DFT results

initial complex formed between WBr5 and GeH2 in the gas phase en route to the insertion product W(GeH2Br)Br4, spin multiplicity 2
functional: r²SCAN-D4//ωB97X-D3(BJ)
remark: not checked against measurements; strong spin-orbit coupling is left out
enthalpy relative to the separated reactants at 298 K: -130.6 kJ/mol

O_i near the a-Al2O3/a-In3GaZn2O8 interface, interface 2, 3.4 Å into a-In3GaZn2O8, bonds to 1 In + 1 O + 1 Zn (q = 0) and to 1 In + 2 Zn (q = -2)
functional: HSE06 hybrid DFT
remark: one site in one model; a metastable level; the glass itself may hold the carrier; the defect moves or rebonds away from this site; not converged with the cell's size; its depth differs with its charge; this method missed its lab check
ε(-1/-2) − E_VBM, a-In3GaZn2O8: 0.78 eV
trap depth below the conduction band of amorphous In3GaZn2O8, -1/-2 transition: 1.48 eV
ε(-1/-2) − E_VBM, a-Al2O3: 1.27 eV
trap depth below the conduction band of amorphous Al2O3, -1/-2 transition: 4.17 eV

amorphous In-Ga-O with In:Ga = 1:5, Ga atom (neighbours O at 1.82, 1.86 and 2.01 Å; H at 1.52 Å; nearest metal Ga at 2.97 Å; 1.52 Å from the defect) at interstitial H (charge -1; as H on metal; nearest metals Ga at 1.5 Å, Ga at 2.2 Å, Ga at 2.6 Å, Ga at 3.2 Å and Ga at 3.3 Å)
functional: HSE06 ΔSCF on r²SCAN geometries
remark: not checked against measurements; a learned potential made the glass; usually not the lowest form at this charge; without the cell's charged background, about 0.2 eV higher per unit of positive charge
Ga 2p core-level binding energy shift relative to the Ga average in the defect-free film: -0.60 eV

Mn monomer at an A step (square microfacet) on Pd(111)
functional: transition-state theory on RPBE with PBEsol's prefactor
remark: the same calculation in r2SCAN+rVV10 missed its lab check on barriers; the slab's magnetism may be an artefact
periphery-diffusion hopping rate per path along the foot of the step at 25 °C: 1.4e+06 s⁻¹
periphery-diffusion hopping rate per path along the foot of the step at 100 °C: 2.9e+07 s⁻¹
periphery-diffusion hopping rate per path along the foot of the step at 250 °C: 8.6e+08 s⁻¹
periphery-diffusion hopping rate per path along the foot of the step at 400 °C: 5.7e+09 s⁻¹

hydroxylated α-cristobalite SiO2(101) (single silanols, 4.9 OH/nm²), band of the Si-O stretch of O bonded to Ru and Si (one mode per cell) at the reacting site before the step O-Ru(EtCp)* + N2H4 → O-Ru(NHNH2)* + EtCpH (earlier: Ru(EtCp)(dmpd) binds at O-H and loses dmpd as Hdmpd; dmpd = 2,4-dimethylpentadienyl), in-plane cell area of 1.6 nm²
functional: rev-vdW-DF2
remark: not checked against measurements
IR band intensity per simulation cell (electric field along the surface normal): 230 km/mol

Cu at the Σ5 (310)[001] symmetric tilt grain boundary in bcc W, substituting for W, 1.26 solute atoms per nm²
functional: r²SCAN + Landauer transport
remark: this method missed its lab check on pure metals' clean boundaries; may not be converged
excess specific resistance relative to the clean boundary: 0.15 fΩ m²
AR: 1.29 fΩ m²
mean probability of electron backscattering at the interface: 52.9 %
ballistic Landauer conductance per unit area: 0.4102 ×10¹⁵ S/m²

diamond (carbon), N-Sn pair (N_C–Sn_C), most stable configuration of each charge state
functional: HSE06 hybrid DFT
Fermi level above E_V at which the stable charge state changes between 0 and -1, for a hydrostatic volume change of -1.5%: 3.852 eV
Fermi level above E_V at which the stable charge state changes between 0 and -1, for a hydrostatic volume change of +1.5%: 3.803 eV
ε(0/-1) − E_VBM at -2% (001) biaxial strain, lowest-energy orientation: 3.446 eV
ε(0/-1) − E_VBM at +2% (001) biaxial strain, lowest-energy orientation: 3.377 eV
Fermi level above E_V at which the stable charge state changes between 0 and -1, for the lowest-energy defect orientation at -1% strain under uniaxial stress along [110]: 3.659 eV
Fermi level above E_V at which the stable charge state changes between 0 and -1, for the lowest-energy defect orientation at +1% strain under uniaxial stress along [110]: 3.687 eV

H2O(ads) → OH(ads) + H(ads) on Al-terminated Ni2Al3(10-11)
functional: harmonic transition-state theory on rev-vdW-DF2
remark: this method missed its lab check on barriers
log10 of the forward rate coefficient in s⁻¹ at 200 °C: 11.1
log10 of the forward rate coefficient in s⁻¹ at 300 °C: 11.3
log10 of the forward rate coefficient in s⁻¹ at 400 °C: 11.4
log10 of the site-normalized backward rate constant in s⁻¹ at unit coverages, 300 °C: -2.2
log10 of the reaction probability per incident gas molecule at 300 °C: 0.0

bixbyite indium sesquioxide in Ia-3, Mg-Mo pair (Mg_In–Mo_In), defect charge +1, S = 1/2, In positions (6 × O, d_avg = 2.18 Å) and (6 × O, d_avg = 2.19 Å), ~C1 point symmetry
functional: HSE06 hybrid DFT
summed spin population Σρ(In): 0.03 electrons
summed spin population Σρ(Mg): 0.00 electrons
summed spin population Σρ(Mo): 0.82 electrons
summed spin population Σρ(O): 0.15 electrons

half a monolayer of O in threefold-hollow sites on Mo(110), 2×1, band of the umbrella of CH3 bonded to N (mixed with the antisymmetric deformation of CH3 bonded to N; 2 modes per cell) at the reacting site after the step SiMe3(NMe2) → SiMe3* + NMe2*, in-plane cell area of 1.1 nm²
functional: r²SCAN+rVV10
remark: such values missed their lab check in r2SCAN+rVV10; the product may have lower forms
intensity-weighted average harmonic wavenumber: 1399 cm-1
harmonic frequency with H replaced by D: 1016 cm-1

4H-carborundum in P6_3mc, Ga-Ga pair (Ga_Si–Ga_Si), 4H polytype, charge -1, spin 1/2, on the hexagonal site of Si and the hexagonal site of Si, about Cs symmetry, nucleus: Si with 4 C at 1.82 to 1.90 Å, 1.82 Å from the atom with the most spin
functional: r²SCAN on HSE06 geometries
remark: the isotropic part lacks core polarization
²⁹Si isotropic hyperfine coupling constant: 19.3 MHz
²⁹Si anisotropic hyperfine parameter b (with A∥ = a + 2b): -0.12 MHz

H2* dissociation to 2 H* on Al3Ta(110) (Al-terminated, 2.9 I/nm² precoverage), in-plane cell area 1.4 nm²
functional: optB88-vdW//rev-vdW-DF2
remark: not checked against measurements
reaction energy with each species adsorbed separately: -0.43 eV